Calculated properties

formula & symmetry & system & functional & length of the most stretched Ni–Al bond at 0% shear strain [Å] & length of the most stretched Ni–Al bond at 1.4% shear strain [Å] & length of the most stretched Ni–Al bond at 3.5% shear strain [Å] & length of the most stretched Ni–Al bond at 7% shear strain [Å] & length of the most stretched Ni–Al bond at 10.5% shear strain [Å] & length of the most stretched Ni–Al bond at 14% shear strain [Å] \\
\hline
intermetallic NiAl & Pm$\bar{3}$m & pure shear stress on the (110) plane in the [001] direction & r2SCAN meta-GGA & 2.477 & 2.494 & 2.521 & 2.571 & 2.625 & 2.682 \\